single F-for-O substitution in amorphous-phase InGaZnO4, at an O site originally bonded to Ga at 1.81 Å, Zn at 2.00 Å, In at 2.10 Å | HISS (remark: a learned potential made the glass; not checked against measurements; one site in one model) | reaction energy ΔE for V_O (charge 0) + ½F2 → filled site (charge +1) with EF at the conduction band minimum (negative if favourable) -4.30 eV | reaction energy ΔE for V_O (charge +2) + ½F2 → filled site (charge +1) with EF at the conduction band minimum (negative if favourable) -4.81 eV
one F atom replacing one O atom in amorphous In-Ga-Zn oxide (In:Ga:Zn atomic ratio 1:3:2), at an O site originally bonded to Ga at 1.89 Å, Zn at 1.99 Å, Zn at 1.99 Å, Zn at 2.00 Å | HSE (remark: a learned potential made the glass; not checked against measurements; one site in one model) | reaction energy ΔE for V_O (charge 0) + ½F2 → filled site (charge +1) with EF at the conduction band minimum (negative if favourable) -4.41 eV | reaction energy ΔE for V_O (charge +2) + ½F2 → filled site (charge +1) with EF at the conduction band minimum (negative if favourable) -3.96 eV